compound, symmetry, system, theory, result, lab value
RbYO2, P63/mmc, -, "a calculation of effective masses (r2SCAN on HSE06's structure, without spin-orbit coupling)", energy separation between the VBM and the opposite-spin valence band edge 0.00 eV, -
Be6CH4Cl12, I-43m, -, r2SCAN+D3, mass density 1.81 g/cc; decomposition energy (negative if stable) 19 meV per atom, -
Th2O2NF, R-3m, temperature: 300, PBEsol, "relative contribution of four-phonon processes to the scattering of heat-carrying modes at 300 K, from the Boltzmann transport equation with the PBEsol functional 4 %; MFP above which phonons contribute half of κL at 300 K from the Boltzmann transport equation with PBEsol 36.1 nm", -
KSc(SO4)2, P-3, -, r2SCAN+rVV10, net spin moment 0.0 Bohr magnetons per atom, -
InGa2N3, Cmc21, -, "a calculation of effective masses (r2SCAN on HSE06's structure, without spin-orbit coupling)", minimum eigenvalue of the hole effective-mass tensor 1.42 m0; highest hole effective mass in any crystal direction 1.77 m0; splitting between the top two valence bands at the VBM 0.00 eV; minimum vertical separation between the two lowest conduction bands near the CBM (r2SCAN) 2.60 eV; minimum splitting between the top two valence bands near the VBM 0.00 eV, -
AcN, Fm-3m, -, HSE06, calculated minimum direct energy gap 0.51 eV, -
Rh2CdSn, Fm-3m, -, r2SCAN, net spin moment 0.0 Bohr magnetons per atom, -
KBiTi2O6, P1, -, r2SCAN, static relative permittivity 73, "K0.5Bi0.5TiO3 (alloy, tetragonal perovskite, P4mm): static permittivity 512 (ceramic, 298 K, at 100 kHz, unpoled, 2 mol% MnO2 added, 94.8% dense)"